Simulation summary

N on O's site in amorphous In-Ga-Zn oxide (In:Ga:Zn = 1:1:2), at an O site originally bonded to Ga at 1.79 Å, Ga at 1.85 Å, Zn at 1.94 Å; HISS (remark: a learned potential made the glass; not checked against measurements, and a related check on crystals missed; one site in one model); reaction energy of filling the O vacancy (negative if favourable) (from ½N2, charge 0 when empty and -1 when filled, Fermi level at the conduction band minimum): -0.44 eV; reaction energy of filling the O vacancy (negative if favourable) (from ½N2, charge +2 when empty and -1 when filled, Fermi level at the conduction band minimum): -1.22 eV
amorphous 1:3:6 indium-gallium-zinc oxide, Zn atom (neighbours O at 1.88, 1.88, 2.11 and 2.25 Å; nearest metal Ga at 2.99 Å; 2.56 Å from the defect) at an O vacancy (charge +2; the missing O was bonded to 1 Ga and 2 Zn; nearest metals Ga at 1.8 Å, Zn at 2.6 Å, Zn at 3.0 Å, Zn at 3.3 Å and Zn at 3.5 Å); LAK ΔSCF on r2SCAN geometries (remark: not checked against measurements; a learned potential made the glass; includes a lasting rearrangement of the glass; without the cell's charged background, about 0.2 eV higher per unit of positive charge); core-level Zn 2p binding-energy shift (relative to its element's mean in the defect-free film): 0.34 eV
bare Co(0001) surface, C atom (in C10H8Co; bonded to H, 2 C and Co; one of 8 alike) of reacted CoCp2 (split into C10H8Co (on Co) and 2 × H (on Co)), at a coverage of 1.19/nm²; r2SCAN ΔSCF on r2SCAN+rVV10 geometries (remark: its lab check passed, but had no case like this; other products may be lower); core-level C 1s binding energy (from the Fermi level, calibrated to one measured line): 284.56 eV
CH₃CH(ads) → CH₃C(ads) + H(ads) on NiAl(110) with mixed Al/Ni termination; RPBE//rev-vdW-DF2; activation barrier from the adsorbed reactant: 0.37 eV
AlN (aluminum nitride), carbon interstitial defect (Cᵢ), chemical potentials referenced to the elemental phases; HSE06 (remark: a lower state may be missing; not checked against measurements); formation energy with Fermi level at valence band top (charge -1): 10.55 eV; formation energy with Fermi level at valence band top (charge -2): 14.82 eV
interstitial Ru in amorphous HfSiO₄, charge state +4, EF at midgap, averaged over the lowest-energy site of each cell; r2SCAN (remark: not checked against measurements; a learned potential made the glass); solution energy (against bulk Ru): 6.23 eV; solution energy (against a free Ru atom): -0.04 eV
gas-phase reaction Pt(MeCp)Me3 + HF → PtMe3F + MeCpH; transition-state theory on CCSD(T)//PBE0-D3(BJ) (remark: not checked against measurements; the saddle lies below the separated products; the barrier from the reactants' complex may be much higher); log10 of the rate per molecule in s⁻¹ under 100 Pa of the co-reactant (200 °C): -6.1; log10 of the rate per molecule in s⁻¹ under 100 Pa of the co-reactant (300 °C): -4.6; log10 of the rate per molecule in s⁻¹ under 100 Pa of the co-reactant (400 °C): -3.5
one Bi atom on free-standing monolayer 1T-PtSe2 with one Pt vacancy; r2SCAN+rVV10 (remark: not checked against measurements); barrier to pass through the sheet from where it lands (from above): 1.43 eV; barrier to pass through the sheet from where it lands (from below): 3.04 eV